Simulation summary

Crystal & Symmetry & Functional & Resistivity ρ at 300 K [micro-ohm cm] \\
\hline
GaSi2Ge & #160 & PBEsol & 21.3 \\
Hf2RhNiCu2Al2 & P-4m2 & r2SCAN & 52.4 \\
Ba2ZnAl & #160 & PBEsol & 133.9 \\
NiAg3 & #139 & PBEsol & 2.9 \\